Calculated properties

Compound, Space group, System, Theory, D(E) averaged from about 0.2 eV below to about 0.2 eV above E_F [states/eV per atom]
SnGeTe3, P-31m, -2% biaxial strain in the (0001) plane, MGGAC, 0.297